PBEsol run on shandite-type Ni₃Sn₂S₂ (R3̄m), under 5 GPa finished: density of states within about 0.2 eV of the Fermi level = 0.482 states/eV per atom
PBE run on Ni2GeSi (P21/m) finished: formation energy = -0.39 eV per atom